{"compound": "NaIO2Cl2", "space_group": "Cmcm, no. 63", "method": "DFT-PBEsol", "V/N [Å^3/atom]": 21.5}